| compound | space group | functional | mean linear thermal expansion coefficient at 300 K (full QHA, PBEsol) [ppm/K] | magnitude ratio of negative to positive mode contributions to the CTE at 300 K (PBEsol) [%] | PBEsol thermal expansion mismatch with 21 × 10⁻⁶/K (average linear coefficient at 300 K) [ppm/K] |
|---|---|---|---|---|---|
| orthorhombic Au$_{3}$Ba$_{2}$Ge$_{5}$ | Ibam | GGA-PBEsol | 19.3 | 0.0 | 3.9 |